According to LAK, RhBe (space group Pm-3m) (r2SCAN structure) has a ⟨v$_{F}$⟩ of 8.89 ×10⁵ m/s.